Q: What does HSE06 give for S-decorated O vacancy near the interface of amorphous HfO2 on amorphous In2O3 (5.4 Å into the amorphous HfO2 from interface 1) (remark: one site in one model)?
A: The total spin magnetization in charge state 0 is 0.00 μ_B, the length of the shortest bond formed by the S atom, with Hf, charge state 0 is 2.438 Å and the atomic charge of S in the intrinsic atomic orbital basis, charge state 0 is -0.50 e.

Task: estimate the HSE06 result for a Si vacancy near the SiO2/4H-SiC(1-100) interface (1.1 Å into the 4H-SiC from interface 2, at a site bonded to 3 C + 1 O) (remark: one site in one model; its rebonding leaves an atom further out short of a bond; a broken-symmetry spin state).
Answer: total spin magnetization in charge state -2 0.00 μ_B, shortest distance between neighbouring atoms across the vacancy, O-C, charge state -2 2.85 Å and largest Hirshfeld-projected spin on any one atom, an C atom, charge state -2 -0.52 μ_B

Q: What does HSE06 give for a Ge3≡Ge• dangling bond near the GeO2/Ge(110) interface (0.9 Å into the Ge from interface 1) (remark: one site in one model)?
A: The total spin magnetization in charge state -1 is 0.00 μ_B, the d(Ge–Ge), shortest bond of the Ge atom, q = -1 is 2.480 Å and the atomic charge of Ge in the intrinsic atomic orbital basis, charge state -1 is -0.09 e.

Q: What does HSE06 give for a Si vacancy near the interface of SiO2 on Si0.75Ge0.25(110) strained to Si (8.7 Å into the Si0.75Ge0.25 from interface 1, at a site bonded to 3 Ge + 1 Si) (remark: one site in one model)?
A: The total spin magnetization in charge state -1 is 1 μ_B, the smallest Ge-Ge interatomic distance across the vacant site (charge state -1) is 2.92 Å and the largest Hirshfeld-projected spin on any one atom, an Si atom, charge state -1 is 0.27 μ_B.

Q: What does r²SCAN+rVV10 give for one Si atom on free-standing graphene with a four-atom hole (one C and its three neighbours) (where it lands) (remark: bonds of the sheet break open; the spin state depends on the k-mesh)?
A: The total spin moment M_s is 1.98 μ_B.

Q: What does HSE06+D3(BJ) give for interstitial O near the interface of amorphous SiO2 on monolayer MoS2 (0.2 Å into the monolayer MoS2 from interface 1, bonded to 1 S at charge 0, bonded to 1 S at charge -2) (remark: one site in one model)?
A: The total spin magnetization in charge state 0 is 0.00 μ_B, the length of the shortest bond formed by the O atom, with S, charge state 0 is 1.475 Å and the atomic charge of O in the intrinsic atomic orbital basis, charge state 0 is -0.86 e.

Q: What does HSE06+D3(BJ) give for an O vacancy near the interface of amorphous HfO2 on monolayer MoS2 (4.3 Å into the amorphous HfO2 from interface 2, at a site bonded to 4 Hf) (remark: one site in one model)?
A: The total spin magnetization in charge state +1 is 1 μ_B, the smallest Hf-Hf interatomic distance across the vacant site (charge state +1) is 3.08 Å and the largest Hirshfeld-projected spin on any one atom, an Hf atom, charge state +1 is 0.27 μ_B.

Task: estimate the HSE06 result for an As vacancy near the interface of HfO2 on GaAs(110) (5.0 Å into the GaAs from interface 1, the upper (110) face of GaAs against HfO2, at a site bonded to 4 Ga) (remark: one site in one model).
Answer: total spin magnetization in charge state +2 1 μ_B, smallest Ga-Ga interatomic distance across the vacant site (charge state +2) 4.16 Å and largest Hirshfeld-projected spin on any one atom, an Ga atom, charge state +2 0.36 μ_B